Task: estimate the PBEsol on r2SCAN geometries result for Li_Ir in a-Ir$_{45}$Ta$_{55}$ (arithmetic mean over sites) (remark: not checked against measurements; a learned potential made the glass; only 2 sites gave a value; sites were chosen for an easy hop of the host's atom).
Answer: binding energy to a neighbouring Ir vacancy (positive if they attract) -0.24 eV